formula & space group & case & theory & remark & result \\
\hline
AlCr$_4$CuS$_8$ & F$\bar{4}$3m & - & PBEsol+DMFT at 600 K with a fixed double counting & - & spectral weight on magnetic ions normalised to the total at the poorer edge of the DMFT energy gap, assigned 0 if there is no gap or a broad band sets it 30 % \\
F$_5$FeLi$_2$ & C2/c & - & spin-polarised G0W0@HSE06 & - & onset of empty d states above E$_C$ in HSE06-based G0W0 0.00 eV \\
NbTi$_2$Zn & P4/mmm & double counting: fixed, bands: r2scan, kelvin: 600 & r2SCAN+DMFT at 600 K with a fixed double counting, paramagnetic & - & paramagnetic DMFT band gap 0.0 eV; m*/m$_{DFT}$ from DMFT 1.14 \\
Mn$_2$ZnC & P6$_3$/mmc, #194 & - & r2SCAN meta-GGA & - & bulk modulus B 140 GPa \\
Mg$_3$MnTe$_4$ & I$\bar{4}$2m & - & r2SCAN meta-GGA & - & net magnetization 0.0 μ_B/atom \\
C$_4$H$_{12}$NBr & P4/nmm & - & the RPA on formation and cohesion (on r2SCAN's orbitals) & - & RPA atomization energy per atom 3.67 eV atom⁻¹; ΔE$_f$^RPA -0.21 eV atom⁻¹ \\
LiNbO3-type MnO$_3$Sn & - & - & r2SCAN meta-GGA & - & largest altermagnetic splitting between spin-up and spin-down bands 0.11 eV; avg. altermagnetic splitting ΔE$_{avg}$ 0.028 eV; energy of the lowest non-altermagnetic order relative to the lowest altermagnetic order 8.1 meV per magnetic atom \\
Fe$_2$Pt & Fd$\bar{3}$m & - & r2SCAN meta-GGA & - & maximum magnetic moment on an individual atom 2.90 μB; saturation magnetisation μ_0M_s 1.80 T; absolute DOS spin polarization at E$_F$ 49 %; E(lowest non-FM order) − E(FM) 204 meV per magnetic atom \\
MgGeP2 & I-42d & - & the RPA on a second structure type (on r2SCAN's orbitals) & - & E$_{rel}$ (α-NaFeO$_2$ type, RPA) 311 meV atom⁻¹; absolute RPA energy difference from the α-NaFeO$_2$-type structure 311 meV atom⁻¹ \\
O$_4$PbSn & Cmmm & - & r2SCAN meta-GGA & - & shear modulus 71 GPa; Young modulus 188 GPa \\
AsCu$_3$S$_2$Se$_2$ & C2 & - & r2SCAN meta-GGA & the crystal is unstable & ΔE for loss of solid elemental Se -0.33 eV per Se atom \\
CaNaP & P$\bar{6}$2m & - & HSE06 hybrid DFT & - & calculated bandgap energy 2.0 eV \\
Mg2RhCu3 & R-3m & (10-14) surface & r2SCAN meta-GGA & - & γ$_{surf}$ 1.5 J m-2 \\
IrZr$_3$(2 1 0) slab & I$\bar{4}$2m & - & r2SCAN meta-GGA & - & work function Φ 3.7 eV \\
Fe2Ir3 & I4/mmm & (105) surface & r2SCAN meta-GGA & - & γ$_{surf}$ 2.3 J m-2 \\
Ruddlesden-Popper Al$_2$La$_2$O$_7$Sr & I4/mmm & - & DFT (PBEsol) & - & calculated bandgap energy 2.9 eV \\